* stannite-type CuZn2GaSe4, temperature: 600, bands: hse06, carriers: holes, doping: 19: r2SCAN's bands fitted to HSE06's (without spin-orbit coupling) HSE06 band gap of the band structure used 1.80 eV
* chromium sulfide chloride [Pmmn, No. 59]: HSE06 theoretical minimum vertical gap between the valence and conduction bands 1.88 eV
* FeNb3Se6 (iron niobium selenide) [P6_322, No. 182]: r2SCAN net spin moment 0.00 μ_B/atom
* Sb3O4Cl [P2/c, No. 13]: BSE on r2SCAN linear dichroism in Cl K-edge XAS 0.14 Mb, BSE core-exciton binding energy of the first Cl K-edge peak 0.2 eV
* Be2GeSiN4 [Pc, No. 7]: Meep, on r2SCAN with the gap of HSE06 WGP extinction ratio at 193 nm 3.1 dB, TM transmittance of the wire-grid polarizer at 193 nm 75 %
* Al2VO5 [C2/c]: r2SCANh theoretical minimum vertical gap between the valence and conduction bands 2.50 eV, ρ 4.22 g cm⁻³, formation energy with respect to competing phases 36 meV per atom
* YB6 [Pm-3m]: G0W0@r2SCAN G0W0 electron lifetime at 2 eV 8.7 fs, G₀W₀ IMFP for 2 eV electrons 3.9 nm, G₀W₀ IMFP for 5 eV electrons 0.9 nm, quasihole lifetime at 2 eV from one-shot GW 16.9 fs, inelastic scattering length of holes at 2 eV in the G0W0 approximation 10.0 nm
* intermetallic HoNiCu4 [P-6m2, No. 187]: r2SCAN, for the best-conducting or the mean polarisation (remark: above a zero of ε1 at 4.35 eV that is too damped to count) lowest plasmon resonance energy (max-conductivity or avg. polarization) 12.92 eV
* LaBi4Fe5O15 (lanthanum bismuth iron oxide) [P1, No. 1]: r2SCAN+U maximum longitudinal piezoelectric strain coefficient 53.2 pC/N, maximum longitudinal piezoelectric stress coefficient 4.87 C/m2, highest e31,f of a substrate-clamped film 4.20 C/m2, dh 24.6 pC/N, largest shear piezoelectric strain constant 101.45 pC/N
* Y2Fe2Si2B [C2/m, No. 12]: r2SCAN width of the photon-energy range with indefinite permittivity 0.00 eV, CIELAB chroma C*ab 3, CIELAB L* 74.4, a* 1, yellowness (b*) 3, lowest plasma energy ħω_p over all polarisations 1.31 eV
* Cu2CdSnSeS3 [Cm], temperature: 300, mass of: Sn, mass: 27.0: Boltzmann equation in the hybrid HSE06, with Sn's mass set to 27 ⟨κl⟩ (300 K, BTE, HSE06, one element assigned a different mass) 4.38 W m⁻¹ K⁻¹, maximum directional κ_lat at T = 300 K from the phonon BTE with HSE06 force constants and an artificial mass for one element 4.88 W m⁻¹ K⁻¹, phonon thermal conductivity κph in the lowest-κ direction at 300 K, from the Boltzmann equation with the HSE06 hybrid functional and a modified mass for one element 4.09 W m⁻¹ K⁻¹, κph along the most conductive direction divided by κph along the least conductive at 300 K (Peierls–Boltzmann equation, HSE06, one element's mass artificially changed) 1.20, HSE06-BTE mean phonon thermal conductivity κph at 300 K with no isotope disorder and the mass of one element substituted 4.44 W m⁻¹ K⁻¹, mean relative phonon linewidth at 300 K (BTE, HSE06, one element's mass changed) 3.63 %
* CdMn2Cl6 (cadmium manganese chloride) [P-31m, No. 162]: HSE06 theoretical minimum vertical gap between the valence and conduction bands 4.79 eV, theoretical SOC-corrected band gap 4.62 eV
* Mg3TeSe2 [Cc], (101) surface: r2SCAN E_surf 0.47 J/m2
* Y4P3Se [I4/mmm, No. 139]: r2SCAN with the coupling to phonons Sommerfeld coefficient γ (r2SCAN, SOC-corrected where applicable) 4.51 mJ/(mol K²)
* In2SnSe4 [C2/m]: r2SCAN+rVV10 net spin moment 0.00 μ_B/atom
* Y4Bi3 [I-43d]: r2SCAN+rVV10 maximum local magnetic moment 0.37 Bohr magnetons, magnetization 0.17 T, magnitude of the spin polarization at the Fermi level 31 %, energy by which FM order is favored over the best competing order 28 meV per magnetic atom